DFT results

GaBAs2 (#115), in the AlBAs2 lattice | DFT-PBE | incompressibility: 86 GPa
ordered Ba0.5Ca0.5ZrO3 (#123) | DFT (r2SCAN) | incompressibility: 165 GPa